Calculated properties

Formula; Space group; System; experimental value; Functional; Result
CaLaFeSnO6; Pc; -; -; r2SCAN+U; "volumetric mass density 6.01 g/cm3; ΔE vs. competing phases 30 meV/atom"
CaV3O5; Cmcm; start: HSE06; -; spin-polarised G0W0@HSE06; energy of the lowest unoccupied d state relative to the CBM (G0W0 on HSE06) 0.00 eV
CaLaHg6; P-6m2; -; -; r2SCAN; "root-mean-square band velocity at E_F 5.58 10⁵ m/s; a-axis plasma energy ħω_p 4.52 eV; plasma frequency for light polarized along b 4.52 eV; ω_p (E ∥ c) 4.39 eV"
Zr5In4Al; P4/m; -; -; r2SCAN; "E_p,mid/E_p,max of the three principal plasma energies 1; integrated solar absorptance A_sol of an optically flat surface 47 %; daylight transmittance at a film thickness of 10 nm 29 %; −ε′/ε″ (633 nm) 0.00; reflectance at 633 nm 48 %; polarised reflectance contrast ΔR at 633 nm 1 points"
Sc2ReSi2; C2/m; -; -; r2SCAN; "volumetric mass density 6.28 g/cm3; ΔE vs. competing phases 37 meV/atom; E_coh 5.71 eV/atom; N(E_F) 0.45 per eV per atom"
Sc3TaRu4; Im-3m; spin-orbit: if heavy; -; the Boltzmann equation for a metal (on r2SCAN's electron-phonon coupling, with PBEsol's spin-orbit correction); "phonon-limited electrical resistivity at 300 K (r2SCAN, including any spin-orbit correction) 4.22 uOhm cm; electron-phonon resistivity at 300 K along the direction of highest conductivity 4.22 uOhm cm; ratio of the resistivity along the least conductive direction to that along the most conductive 1.00; r2SCAN electron mean free path at 300 K, including any spin-orbit correction 27.0 nm; τ_Drude (300 K, r2SCAN, SOC-corrected where applicable) 31.2 fs; r2SCAN square-wire resistivity ρ (w = 8 nm, T = 300 K, any SOC correction included) 15.6 uOhm cm"
La2Ni5Cu12; R-3m; -; -; r2SCAN; average volume per atom 13.6 Å3/atom
SrMg2Ga2N4; Cm; -; -; r2SCAN+rVV10; formation enthalpy -0.88 eV/atom
SrIn5; P6/mmm; -; -; r2SCAN with the coupling to phonons; electronic heat capacity coefficient γ_el (r2SCAN functional) 13.89 mJ/(mol K²)
cobalt; Fm-3m; -; density = 8.7 g/cm³ (β, fcc (A1), 291 K), cohesive energy = 440 kJ/mol (fcc, heat of atomization at 298 K); r2SCAN; "volumetric mass density 9.03 g/cm3; ΔE vs. competing phases 6 meV/atom; E_coh 4.73 eV/atom; N(E_F) 0.62 per eV per atom"
ZnAlSbTe; R3m; gap: HSE06, wavelength: 589, thickness: 500; -; an independent-particle absorption spectrum with spin-orbit coupling (r2SCAN, with HSE06's shift); "calculated energy of the absorption threshold above the fundamental gap, including spin–orbit interaction 0.44 eV; n(589 nm) with SOC 3.31; birefringence at 589 nm with SOC 0.057"
SiSe; Pnma; -; -; r2SCAN; high-frequency dielectric constant 15.04
ScCrTeO6; P321; -; -; r2SCAN, with HSE06's ε∞; ε_s 12.3
tin(II) telluride; Pnma; -; SnTe (cubic, Fm-3m): bulk modulus = 43.3 GPa (single crystal, 250 K, from single-crystal elastic constants); r2SCAN+rVV10; compression modulus 25 GPa
UIrGe; Pnma; -; -; r2SCAN; compression modulus 155 GPa
(1 2 1) Zr2PtSi2 surface; Immm; -; -; r2SCAN; E_surf 1.84 J/m²
TlIn5S6; P2_1/m; -; -; HSE06; HSE06 minimum same-k energy spacing from the lowest conduction band to the next near the conduction band minimum (up to 5 eV) 0.26 eV
NaCl-type tin arsenide; -; -; superconducting temperature = 3.5 K (NaCl structure); anisotropic Eliashberg theory in r2SCAN; anisotropic Eliashberg T_c (r2SCAN) 1.6 K
Pb3Zn3(TeO6)(PO4)2; P321; -; -; r2SCANh; ε_s 19.8
(1 1 1) Pd9ZnSb2 surface; P4/mmm; -; -; r2SCAN; vacuum work function 4.52 eV
anhydrite (CaSO4); Cmcm; -; -; HSE06; calculated bandgap energy 8.18 eV
(1 0 0) Cd5OS4 surface; I-4; -; -; r2SCAN; E_surf 0.64 J/m²
Ba3W2O9; R-3c; -; -; r2SCAN; calculated Kane energy at the minimum direct band gap 0.02 eV
Cd4TeSeS2; I-42m; -; -; DD-RSH-CAM with spin-orbit coupling; calculated bandgap energy 1.87 eV